When the (0001) surface of Na2La2Cd4As2Se3S2 (R3m) is calculated with r²SCAN, the surface energy is 0.39 J/m².
We ran r²SCAN on tetragonal Ga2HgTi(101) (P4/mmm) and found that its surface energy is 0.92 J/m².
When trigonal RuCoFe3Mn3Zr4(01-11) (P3m1) is calculated with r²SCAN, the surface energy is 2.22 J/m².
When tetragonal Pt3SmGe(201) (P4/nmm) is calculated with r²SCAN, the surface energy is 1.17 J/m².
When cubic Mg26LiSe26I(110) (F-43m) is calculated with r²SCAN, the surface energy is 0.52 J/m².
We ran r²SCAN on the (102) surface of CoPdPt2 (P4/mmm) and found that its surface energy is 1.72 J/m².
We ran r²SCAN on the (01-11) surface of α-W2C (P-3m1) and found that its surface energy is 1.81 J/m².
When orthorhombic Bi3Pt5La2(101) (Ibam) is calculated with r²SCAN, the surface energy is 0.61 J/m².
When tetragonal Ga2Ni12MnSb(101) (I4/mmm) is calculated with r²SCAN, the surface energy is 2.01 J/m².
When orthorhombic Ca4SiTe2(001) (Pnma) is calculated with r²SCAN, the surface energy is 0.48 J/m².
We ran r²SCAN on monoclinic Ga3Cs3Te2S4(130) (C2/c) and found that its surface energy is 0.15 J/m².
We ran r²SCAN on monoclinic ZnCu2GeO4(010) (P2/c) and found that its surface energy is 0.87 J/m².
We ran r²SCAN on tetragonal GaNiBaO(110) (P4/nmm) (spin-restricted) and found that its surface energy is 0.93 J/m².
We ran r²SCAN on the (031) surface of Hf3Pt3GaSn2 (Imm2) and found that its surface energy is 1.70 J/m².
We ran r²SCAN on cubic Zn3CuMg2(210) (P4332) and found that its surface energy is 1.27 J/m².
When monoclinic vanadium dioxide fluoride(110) (P21/c) is calculated with r2SCAN+rVV10, the surface energy is 0.38 J/m².